| Crystal | Space group | Case | Theory | Remark | Result |
|---|---|---|---|---|---|
| the reaction CH2C(C)CH2O* + O* → CH2C(C)CHO* + OH* on Ru(10-15) | - | - | harmonic transition-state theory on optB88-vdW//rev-vdW-DF2 | the same calculation in rev-vdW-DF2 missed its lab check on barriers | log10 of the forward rate constant in s⁻¹ at 200 °C, per site at unit coverages -2.5; log10 of the forward rate constant in s⁻¹ at 300 °C, per site at unit coverages 0.1; log10 of the forward rate constant in s⁻¹ at 400 °C, per site at unit coverages 2.0; log10 of the backward rate constant in site⁻¹ s⁻¹ at 300 °C and unit coverages 0.9 |
| cation-deficient wurtzite GaN with 2.08% of cation sites vacant to compensate Hf on 6.25% of cation sites | - | fully relaxed, single Ga₄₄Hf₃N₄₈ SQS | r2SCAN | not checked against measurements | electromechanical coupling coefficient k_t² 2.0 % |
| HfCp2Cl2 adsorbed on hydroxylated monoclinic HfO2(-111), with 2.3 terminal OH and 2.3 bridging OH per nm² | - | molecularly adsorbed at 0.76 per nm² | r²SCAN+rVV10 | - | adsorbate charge state from Bader charge analysis (net charge, electron gain negative) 0.00 e; adsorption-induced vacuum level shift -0.24 eV |
| alpha-Si₃N₄ | - | Be at the Si position, at the 6c position, 4 × N at ⟨d⟩ = 1.73 Å | HSE06 | - | full width at half maximum of the emission band at 300 K for electron capture at charge -1 0.69 eV |
| Si(001)-(2×1):Cl | - | reaction SiH4(g) + Cl* → SiH3* + HCl(g) (exchange with a surface group; the two bonds swap partners) at a surface Si atom, cell cross-section 2.36 nm² parallel to the surface | transition-state theory on RPBE//r²SCAN+rVV10 | not checked against measurements; other bonds change too | log10 of the number of barrier crossings per second per free site from the gas at 1 Torr, 400 °C -16.9; log10 of the number of barrier crossings per second per free site from the gas at 1 Torr, 600 °C -12.3; log10 of the number of barrier crossings per second per free site from the gas at 1 Torr, 800 °C -9.3; log10 of the number of barrier crossings per second per free site from the gas at 1 Torr, 1000 °C -7.2 |
| α-cristobalite SiO₂ (101) with silanol number αOH = 4.9 nm⁻² (single silanols) | - | O atom (in C4H11HfO3; bonded to H and Hf; accepting an H bond from O) of the adsorbed product of the step O-Hf(OEt)3* + H2O → O-Hf(OH)(OEt)2* + EtOH (earlier: Hf(OEt)4 monomer binds at O-H and loses OEt as EtOH), surface coverage 0.61 nm⁻² | r²SCAN ΔSCF on r²SCAN+rVV10 geometries | its lab check passed, but had no case like this; the product may have lower forms | O 1s core ionization energy (relative to the vacuum level of the surface with no adsorbate, calibrated using one experimental peak) 537.62 eV; O 1s core-level shift with respect to the substrate line -0.35 eV; initial-state contribution to the O 1s core-level shift relative to the substrate peak -0.34 eV; relaxation contribution to the O 1s chemical shift with respect to the substrate peak -0.01 eV |
| monoclinic Ga₂O₃ | - | interstitial C atom, net spin moment: 0 μB for charge +4, 1 μB for charge +3 | r2SCAN | one charge is never the lowest (negative U); from an extrapolated curve; such barriers missed their lab check, and real ones can be far lower | ΔEb for electron capture, q = +4 (classical, from potential energy curves along the configuration coordinate) 0.05 eV; Marcus barrier for electron capture in charge state +4 0.06 eV |
| Rh | Fm-3m, #225 | free-standing (111) slab, 1.76 nm thick,, 8 monolayers | RPBE on rescaled r²SCAN geometries | the relaxation wasn't fully converged; functionals differ widely on its moments | Fermi-level DOS per atom 1.47 states/(eV atom) |
| Cu | Fm-3m | solute W on the (111) surface, unreconstructed, with the B step (close-packed, with a triangular microfacet), on the vicinal (332) surface with terraces 11.7 Å wide, one W per 7.6 Å of step, with W in place of a top-layer Cu atom in the terrace's middle | RPBE on rescaled PBEsol geometries | - | W site moment, m(W) 0.3 Bohr magnetons |
| clean In₂O₃(111) surface of the bixbyite phase | - | reaction InCl3* + NH3(g) → InCl3(NH3)* at a top In atom (originally bonded to 5 O), simulation cell with a 1.78 nm² cross-section parallel to the surface | ωB97M-V//r²SCAN+rVV10 | not checked against measurements; a state may be metastable; the last uptake includes an O atom's return to its site | reaction energy of the ligand's uptake -0.92 eV |
| gas-phase dissociation dmp → (CH3)2NCH2CHCH2 + H | - | parent molecule: 3-dimethylaminopropyl radical | CCSD(T)//ωB97X-D3(BJ) | not checked against measurements | BDE(0 K) 1.37 eV |
| Al-terminated θ-CuAl2(110) under a thin melt-quenched Ta layer | - | layer of 26 atoms per nm², mean of 2 samples, cut with its top layer 1.35 Å above the next (Al) layer, termination variant 1, 163 Å² surface cell | r2SCAN | a learned potential made the layer | mean Al-Ta bond length between added atoms and substrate 2.84 Å; mean Cu-Ta bond length between added atoms and substrate 3.08 Å |
| loss of one H atom from adsorbed CHNH to the Al/Sc-terminated Al₃Sc(111) surface, leaving HCN* and H* | - | - | rev-vdW-DF2 | - | N-H bond length in the transition state (breaking bond) 1.47 Å; rigid-slab imaginary frequency at the first-order saddle point, given as a positive number 1176 cm⁻¹; q_ads(TS), net Bader charge -2.06 e; ZPE correction to Ea,fwd -0.20 eV |
| layered hexagonal GaN doped with 16.7 cat% La, held flat | - | fully relaxed, single Ga₄₀La₈N₄₈ SQS | LDA | not checked against measurements | unit-cell parameter a 3.423 Å; c lattice parameter 4.905 Å |
| aqueous-phase In–As bond scission in the InAs cluster model In(OH)₂(H₂O)-AsH₂ by CH3COOH | - | microsolvated by 3 additional H2O, etchant at 1 M, associative route (new group binds the metal first), not the lowest identified | ωB97M-V/C-PCM//B3LYP-D4 | this method missed its lab check; the vibrations don't confirm a saddle; the metal has fewer neighbors than in many solids, so may react far more easily than its film; the metal may hold too few waters; ωB97M-V's barriers on metals are below measured ones | Δ‡G at 25 °C (greatest increase from the reactants or any preceding local minimum) 125.7 kJ mol⁻¹ |
| zincblende Ge₀.₅Si₀.₅ | - | Cu at the Ge position | r2SCAN | - | number of unpaired electrons in the -1 charge state 0.0; number of unpaired electrons in the -2 charge state 1 |
| rocksalt LaS | - | structure optimized with r2SCAN | HSE06 + Boltzmann transport with a constant mean free path | not checked against measurements; without dispersion, so weakly bound layers or chains may lie too far apart | Δρ⊥/ρ0 (orbital, averaged over three axes, Bλ = 100 T·nm) 0.12 %; Δρ⊥/ρ0 (orbital, averaged over three axes, Bλ = 1000 T·nm) 3.5 %; orbital magnetoresistance with field parallel to current (average of three axes, B times mean free path = 100 T nm) 0.089 %; orbital magnetoresistance with field parallel to current (average of three axes, B times mean free path = 1000 T nm) 1.3 % |
| gas-phase ligand-exchange reaction SnCl₂ + Si₂H₆ → SnHCl + SiH₃SiH₂Cl | - | - | transition-state theory with Eckart tunneling on CCSD(T)//ωB97X-D3(BJ) | not checked against measurements; its basis overbinds saddles with such heavy atoms, so the barrier is probably too low | log10 rate constant (cm3 molecule-1 s-1, 100 °C, high-P limit) -25.6; log10 rate constant (cm3 molecule-1 s-1, 200 °C, high-P limit) -23.2; log10 rate constant (cm3 molecule-1 s-1, 300 °C, high-P limit) -21.7; log10 rate constant (cm3 molecule-1 s-1, 400 °C, high-P limit) -20.5 |
| SrRh₂Ge₂ | I4/mmm, #139 | structure optimized with r2SCAN | r²SCAN+SOC + Boltzmann transport with a constant relaxation time | the same calculation in r2SCAN missed its lab check on Hall coefficients for a constant mean free path; the mean Hall coefficient's sign depends on the scattering that is assumed | ordinary Hall effect (OHE) coefficient in a weak a-axis magnetic field at 295 K (negative for electrons) 4.97 ×10⁻¹⁰ m³/C; 295 K low-field ordinary Hall coefficient (B along c, electrons negative, holes positive) -4.37 ×10⁻¹⁰ m³/C; low-field ordinary Hall constant at 295 K, averaged over field directions (positive if hole-like) 1.86 ×10⁻¹⁰ m³/C |
| aqueous-phase silicon–oxygen bond scission by HF with H₃O⁺ participation in silicon oxynitride modeled as the Si(OSiH₃)₂(NH₂)-OSiH₃ cluster | - | associative route in 1 M pre-associated etchant with 3 extra explicit solvent waters | LC-ωPBE-D3(BJ)/SMD//B3LYP-D4 | this method missed its lab check; the change with temperature is unreliable; probably overstates the barrier, as another protonated group would leave first | log₁₀(k_TST/s⁻¹) per bond (80 °C, [preassociated etchant] = 1 M) 6.8 |
| GaN(0001) with a mixed 3:1 OH:H₂O termination, one group on every top Ga atom | - | reaction O-H* + SiMe3(NMe2) → O-SiMe3* + HNMe2 (SiMe3(NMe2) = (dimethylamino)trimethylsilane), at a gas pressure of 10 Pa, in a 1.05 nm² simulation cell | transition-state theory on ωB97M-V//r²SCAN+rVV10 | r2SCAN+rVV10 missed its lab check on sticking probabilities; the polar slab has an unscreened field; the saddle may be that of another motion; the slab has a lower form; with estimated vibrations | log10[k(250 °C)/s⁻¹] for the adsorbed precursor state reacting -4.7 |
| the gas-phase dissociation ZrO → Zr + O | - | - | r²SCAN-D4//ωB97X-D3(BJ) | not checked against measurements; a ground state's spin is unsure; an atom's spin-orbit lowering may be too small | BDE(0 K) 7.95 eV |
| the gas-phase dissociative ionization e⁻ + PCl2(OtBu) → PCl2 + OtBu⁺ (rearranged) + 2 e⁻ | - | - | PBE0-D3(BJ)//ωB97X-D3(BJ) | not checked against measurements | thermodynamic energy threshold E_thr at 0 K 9.40 eV |
| monoclinic As2Se3 | P21/c | Sn on Se's site, on the 4e site with 2 As neighbours at a mean 2.41 Å | r²SCAN+rVV10 | - | minimum Sn–Se interatomic distance in charge state +2 2.79 Å; off-center distance of the Sn dopant, charge state +2 1.68 Å; minimum Sn–As interatomic distance in charge state +1 2.76 Å; off-center distance of the Sn dopant, charge state +1 0.68 Å; minimum Sn–As interatomic distance in charge state 0 2.77 Å; off-center distance of the Sn dopant, charge state 0 0.68 Å |
| ordered Ge₀.₂₅Si₀.₇₅ | P-4m2, #115 | Sr at the Si position, ordered alloy, Wyckoff position 2g with 2 Si and 2 Ge neighbors at an average distance of 2.38 Å, chemical potentials of the pure elements | rev-vdW-DF2 with HSE06 band edges | not converged with the cell's size; not checked against measurements | E_form (EF at midgap) 2.50 eV; favoured charge state with the Fermi energy at the middle of the band gap 0.00 e |
| pair of neutral Cl and Ca atoms in vacuum | - | energies in the center-of-mass system, collision at zero impact parameter, lowest state found | scalar-relativistic LDA | not checked against measurements | r_min(E = 1000 eV) 0.457 Å; r_min(E = 3000 eV) 0.2967 Å |
| monoclinic (P21/c) HfO2 with Ga on 12.5% of the cation sites and Ta on 12.5% of the cation sites | - | stress-free, one quasi-random Hf24Ga4Ta4O64 cell | r²SCAN+rVV10 | - | Born effective charge Z* of Ga (average) 3.60 e; Born effective charge Z* of Hf (average) 5.16 e; Born effective charge Z* of Ta (average) 6.14 e; Born effective charge Z* of O (average) -2.54 e |
| InGaZnO4 | P2/m | Zn on In's site, Ga and Zn ordered in rows, charge +1, spin 1, on the In site with 6 O at a mean 2.19 Å, about Cs symmetry, nucleus: Ga with 5 O at 1.87 to 2.16 Å, 3.92 Å from the atom with the most spin | HSE06 | the isotropic part lacks core polarization | principal value of A(⁶⁹Ga) closest to zero -10.5 MHz; ⁶⁹Ga A-tensor eigenvalue of intermediate magnitude -10.7 MHz; gallium-69 hyperfine parameter along the principal axis of strongest coupling -11.2 MHz |
| the reaction Ru(dmbd)(CO)2* → Ru(dmbd)(CO)* + CO* on Al-terminated RuAl(100) | - | dmbd: 2,3-dimethylbutadiene | RPBE//rev-vdW-DF2 | - | ETS − EIS, with the adsorbed reactant as initial state 0.70 eV |
| W | Im-3m, #229 | free-standing (111) slab, 0.46 nm thick,, 5 monolayers | r2SCAN | - | Fermi-level DOS per atom 0.533 states/(eV atom) |
| polar orthorhombic (Pca21) ZrO₂ with Si on 6.25% of the cation sites | - | on a (001) polar-phase template at -1% epitaxial strain, in its own energetically favored orientation, one Zr₃₀Si₂O₆₄ quasirandom configuration | HSE06 on r²SCAN+rVV10 geometries | not checked against measurements | calculated band gap Eg (counting any defect levels) 5.4 eV |
| one Nb atom on free-standing monolayer 1H-MoS2 with a vacancy of one Mo and three of its S neighbours (cut from the upper face) | - | - | RPBE on r²SCAN+rVV10 geometries | not checked against measurements; leaving the opening costs more | activation energy for penetration of the sheet from its lowest-energy site 1.92 eV |